DFT results

GeSi3 (space group P-4m2), interstitial Ru, an ordered alloy | DD-RSH-CAM | minimum Ru–Si interatomic distance in charge state +1 2.43 Å | minimum Ru–Si interatomic distance in charge state 0 2.44 Å
zincblende SiC, interstitial Ru (Ru_i) | DD-RSH-CAM (remark: this charge state isn't settled) | minimum Ru–Si interatomic distance in charge state +2 2.14 Å | minimum Ru–Si interatomic distance in charge state +1 2.15 Å | minimum Ru–C interatomic distance in charge state -1 1.99 Å